Simulation summary

With r2SCAN molecular dynamics, we obtain for the recoil ejection of GeF from the surface of fluorine-modified germanium (100) (starting surface: clean, p(2×2) asymmetric dimers, amount added: 1.6 atoms/nm²) (T = 0 K, supercell area 1.28 nm², one trajectory following a 5.713 eV outward normal recoil of the whole GeF species, with its Ge atom 1.68 Å deeper than the topmost atom and 3 Ge–Ge bonds to the surface) an instantaneous restoring force experienced by the GeF moiety at time 15.78 fs of 2.62 eV/Å, an instantaneous restoring force experienced by the GeF moiety at time 33.19 fs of 3.16 eV/Å, an instantaneous restoring force experienced by the GeF moiety at time 52.72 fs of 1.34 eV/Å, an instantaneous restoring force experienced by the GeF moiety at time 75.6 fs of 1.06 eV/Å, an instantaneous restoring force experienced by the GeF moiety at time 105.02 fs of 0.97 eV/Å and an instantaneous restoring force experienced by the GeF moiety at time 134.44 fs of 0.84 eV/Å.